- amorphous In-Ga-Zn oxide (In:Ga:Zn = 1:1:2), H atom (neighbours Zn at 1.67 Å (which has 3 O), Zn at 1.86 Å (5 O), In at 2.15 Å (4 O); nearest O at 2.46 and 2.50 Å) at interstitial H (charge -1; as H on metal; nearest metals Zn at 1.7 Å, Zn at 1.9 Å, In at 2.2 Å, Zn at 2.7 Å and Ga at 3.5 Å): LAK on r²SCAN geometries (remark: such values missed their lab check, which had only other elements; a learned potential made the glass; usually not the lowest form at this charge) ²H QCC (C_Q) 0.044 MHz, quadrupole asymmetry parameter η 0.44
- gas-phase dissociation WCpH⁻ → WCp + H⁻: ωB97M-V//ωB97X-D3(BJ) (remark: not checked against measurements; a ground state's spin is unsure; a structure keeps a stray imaginary mode) fragmentation energy at 0 K 3.64 eV
- Cl/Si(001)-(2×1) with rebonded SB-type steps, reaction Si2H6(g) + Cl* → SiH3* + SiH3Cl(g) (exchange with a surface group; the two bonds swap partners) at a surface Si atom that is rebonded to a step, 4.73 nm² cell: HSE06-D3(BJ)//r²SCAN+rVV10 with a CCSD(T) cluster correction (remark: not checked against measurements) adsorption energy prior to reaction, negative for binding -0.37 eV
- a-InGaZnO4 (cooling rate 270 K/ps), In atom (bonded to 6 O; 3.83 Å from the defect) at interstitial H (charge -1; as a hydroxyl; nearest metals Zn at 2.4 Å, Ga at 2.4 Å, Ga at 2.8 Å, Ga at 3.4 Å and Ga at 3.6 Å): r2SCAN (remark: such values missed their lab check, which had only other elements; a learned potential made the glass; metals trap two of the electrons, and in HSE06 such forms are almost never as stable as charge +1; includes a lasting rearrangement of the glass) ¹¹⁵In C_Q -113 MHz, quadrupole asymmetry parameter η 0.58
- reaction Mo(PhEt)2(g) + 22/3 (CH3)2NNH2(g) → Mo(s) + 22/3 CH3NCH2(g) + 22/3 HCN(g) + 26/3 CH4(g), PhEt: ethylbenzene: optB88-vdW//rev-vdW-DF2 (remark: this method missed its lab check, putting depositions too far uphill) electronic contribution to the reaction energy 4.03 eV, ΔG_rxn (200 °C, each gas at 1 bar) -9.33 eV, ΔG_rxn (300 °C, each gas at 1 bar) -11.74 eV, ΔG_rxn (400 °C, each gas at 1 bar) -14.15 eV
- L12 ScPt3 [Pm-3m, cubic], r2SCAN structure: r²SCAN with spin–orbit coupling + Boltzmann transport with a constant mean free path (remark: not checked against measurements) orbital MR (B ⊥ I, Bλ = 100 T nm, three-axis average) 0.62 %, orbital MR (B ⊥ I, Bλ = 1000 T nm, three-axis average) 24 %, orbital magnetoresistance with field parallel to current (average of three axes, B times mean free path = 100 T nm) 0.41 %, orbital magnetoresistance with field parallel to current (average of three axes, B times mean free path = 1000 T nm) 18 %
- NbSi2 [P6_222, hexagonal], free-standing 0.66 nm thick (0001) film, 3 atomic layers: r2SCAN relaxed d_1,2 (top layer = 1) 2.180 angstrom, relaxed d_2,3 (top layer = 1) 2.198 angstrom
- a-InGaZnO (In:Ga:Zn = 2:1:1), O atom (bonded to 2 In and 1 Ga; to 3 In and 1 Ga without the defect; 3.88 Å from the defect) at an O vacancy (charge +2; the missing O was bonded to 2 In and 1 Ga; nearest metals In at 2.3 Å, Ga at 2.4 Å, In at 2.4 Å, In at 2.7 Å and Ga at 3.5 Å): r2SCAN (remark: not checked against measurements; a learned potential made the glass; includes a lasting rearrangement of the glass; without the cell's charged background, about 0.2 eV higher per unit of positive charge; with the core hole its sign may differ) initial-state contribution to the O 1s binding energy shift from the average over O atoms in the defect-free film 0.04 eV, change in the atom's initial-state O 1s binding energy on introducing the defect 0.24 eV